Zr2CoSi (space group Pmc21, no. 26), (010) surface, slab thickness = 10.6 Å | optB88-vdW | density of states within about 0.2 eV of the Fermi level 1.038 states/eV per atom
AuSbS2 (space group P-1, no. 2) | r²SCAN | electron effective mass 0.38 electron masses
VSnPtS6 (space group Cm, no. 8) | N12 | density of states within about 0.2 eV of the Fermi level 0.463 states/eV per atom | spin polarisation near the Fermi level 84.85 % | largest spin moment on one atom 1.084 μB
monoclinic nickel tungstate, (010) surface, slab thickness = 16.9 Å | PBEsol+DMFT (remark: not the ground state) | largest lasting moment of a d shell in the paramagnet 1.882 μB | largest instantaneous moment of a d shell 1.918 μB
Co2BiO6 (space group P-31m, no. 162), (11-20) surface, slab thickness = 7.3 Å | DFT-LDA | calculated band gap 0.00 eV
Ga2AlP3 (space group Pm, no. 6), Sn at the Al position (site 1 of 2), 1/4 substitution | HSE (remark: doubtful: it includes the strain energy of another functional's geometry) | substitution energy 2.60 eV
Sc2TeSeCl2 (space group C2/c, no. 15) | rev-vdW-DF2 | calculated band gap 0.75 eV
Ca2Pd2Au3 (space group C2/m, no. 12), (001) surface, slab thickness = 12.8 Å | HSE | work function 4.30 eV
Mn5BeTe6 (space group Cm, no. 8) | HSE (remark: not the ground state) | magnetic moment 2.08 μB per atom
HfMoGe (space group Pnma, no. 62) | MACE-MPA-0 (machine-learned potential) | formation energy -0.56 eV per atom
In2GaP3 (space group R3), neutral Ga vacancy (site 1 of 2), 24-atom cell, from the pure elements | SevenNet-0 (machine-learned potential) | formation energy 3.00 eV
Mg6Pd2Zn (space group P-3m1, no. 164), (11-20) surface, slab thickness = 6.9 Å | r²SCAN | surface energy 0.91 J/m²